First-principles data

Formula & Symmetry & Method & N(E) within ~0.2 eV of EF [states/eV per atom] & Average vF [10⁵ m/s] \\
\hline
TiCu2Sb & P4/mmm & BLYP & 0.539 & 3.916 \\